DFT results

Sc3RuAg2 (P4/mmm), -1% uniaxial strain along [001]
functional: DFT (r2SCAN)
lattice constant a: 3.296 Å
lattice constant c: 10.26 Å
density: 6.728 g/cm³
mean distance to the nearest neighbour: 2.860 Å
shortest distance from Ag to its first shell of neighbours: 2.942 Å
longest distance from Ag to its first shell of neighbours: 3.592 Å

IrPtAg2Cu6 (Pm)
functional: MS-PBEl
density of states within about 0.4 eV of the Fermi level: 0.426 states/eV per atom

InGa2PBi2 (P3m1)
functional: hybrid DFT (HSE06)
calculated band gap: 0.00 eV

Cs2LiAlCl6 (No. 225)
functional: hybrid DFT (HSE06)
calculated smallest direct gap: 5.294 eV

GeSi<sub>5</sub>Sn<sub>2</sub> (Cmm2)
functional: SCAN+rVV10
formation energy: 0.13 eV/atom

A15 CoV<sub>3</sub>
functional: DFT (r2SCAN)
density of states within about 0.2 eV of the Fermi level: 0.668 states/eV per atom

BiGa<sub>2</sub>LaO<sub>6</sub> (R3)
functional: SG4
calculated smallest direct gap: 3.124 eV

AgCuLa<sub>2</sub>P<sub>4</sub>Zn<sub>2</sub> (Cm)
functional: MACE-MPA-0 (machine-learned potential)
shear modulus (Hill average): 34.17 GPa
Young's modulus (Hill average): 89.59 GPa
Poisson's ratio (Hill average): 0.311
longitudinal speed of sound in a polycrystal: 4.648 km/s
transverse speed of sound in a polycrystal: 2.435 km/s
elastic Debye temperature: 297.4 K

In4AlN5 (I-4m2)
functional: TASK
electron effective mass: 0.11 m_e

Ca<sub>3</sub>SrZn<sub>2</sub> (P4/mmm)
functional: DFT (PBEsol)
lowest optical phonon at the zone centre (negative if imaginary): 48.45 cm⁻¹
resistivity from phonons at 300 K (in the basal plane): 25.56 μΩ cm
resistivity from phonons at 300 K (along c): 33.57 μΩ cm
electron-phonon coupling constant λ: 0.290
electrons' mean free path at 300 K: 6.884 nm

AuGeAs2 (C2/m), at 5 GPa
functional: HISS+SOC
volume: 18.8 Å³/atom

CdSnZn2Te4 (C2/m), +2% biaxial strain in the (010) plane
functional: PET-OMat-S (machine-learned potential)
remark: without LO-TO splitting
highest zone-center phonon: 132 cm-1

Cu<sub>2</sub>NaRbSe<sub>2</sub> (P-3m1)
functional: PET-OMat-S (machine-learned potential)
formation energy: -0.63 eV/atom

As<sub>2</sub>In<sub>4</sub>PSb (P-4m2)
functional: DFT-LDA
formation energy: -0.16 eV/atom

Cr<sub>7</sub>Mo (I4/mmm), -1% biaxial strain in the (001) plane
functional: DFT (r2SCAN)
lattice constant a: 4.027 Å
lattice constant c: 11.59 Å
density: 8.125 g/cm³
mean distance to the nearest neighbour: 2.465 Å
shortest distance from Mo to its first shell of neighbours: 2.504 Å
longest distance from Mo to its first shell of neighbours: 2.504 Å

Be<sub>2</sub>Hg<sub>2</sub>STe<sub>3</sub> (Pmm2), -3% biaxial strain in the (001) plane, other dimensions held
functional: DFT (PBEsol)
remark: without LO-TO splitting
highest zone-center phonon: 521 cm-1